At the r2SCAN+rVV10 level, orthorhombic AlCsBr4 (space group Pnma) shows a distance to the next valence band of 0.00 eV.
At the r²SCAN level, tetragonal Sn2Mg2Ba (space group P4/nmm) shows a plasma frequency of 3.11 eV, a rms Fermi velocity of 8.30 ×10⁵ m/s, a resistivity times mean free path of 50.4 ×10⁻¹⁶ Ω m², a lowest plasma frequency of 0.67 eV, a highest plasma frequency of 3.78 eV and a resistivity times mean free path along best axis of 34.7 ×10⁻¹⁶ Ω m².
At the r²SCAN level, cubic AlIrFeTi (space group F-43m) shows a shear modulus of 145 GPa, a Young's modulus of 359 GPa, a Poisson ratio of 0.24, a density of 10.2 g/cm³, a hydrostatic bulk modulus of 231 GPa and a universal anisotropy index of 0.01.
At the r²SCAN level, Rb2Rh2US6 (space group C2/m) shows a band centre from the valence band top (filled shells, U 5f) of -0.67 eV, an electrons per atom (filled shells, S 3p) of 4.5 and a band centre from the valence band top (filled shells, S 3p) of -3.50 eV.
At the r2SCAN+rVV10 level, monoclinic PbNbK8As5 (space group C2/c) shows a field gradient Vzz (Nb) of -2.23 ×10²¹ V/m², a field gradient's asymmetry (Nb) of 0.88, a quadrupole coupling size (Nb) of 17.2 MHz, a highest NQR line (Nb) of 2.69 MHz, a field gradient Vzz (Pb) of -43.2 ×10²¹ V/m² and a field gradient's asymmetry (Pb) of 0.10.
According to HSE, monoclinic C2H9Cl2N5 (space group P2_1/c) has a calculated band gap of 5.13 eV.
At the r2SCAN+rVV10 level, KMnP2Se7 (space group P1) shows a nearest neighbours (P–Se) of 2.17 Å, a nearest neighbours (Mn–Se) of 2.50 Å and a nearest neighbours (K–Se) of 3.43 Å.
At the HSE level, monoclinic CrAg2TlCl8 (space group P2/m) shows a calculated band gap of 1.43 eV.